Computed values

FePt2Sb (I4/mmm) by r2SCAN (remark: without LO-TO splitting) => maximum zone-center phonon frequency (no LO-TO splitting) 177 cm⁻¹
Rb2Na2HgAs2 (R-3m, No. 166) by r2SCAN (remark: without LO-TO splitting) => maximum zone-center phonon frequency (no LO-TO splitting) 238 cm⁻¹